Calculated properties

Crystal & Space group & Functional & Remark & Energy of mixing from YTiNO2 and YHfNO2 in the I212121 structure [meV/atom] \\
\hline
Y2HfTiN2O4 & C2 & DFT-HSE06 & doubtful: the cell and its end members may not have kept one structure & 5.791 \\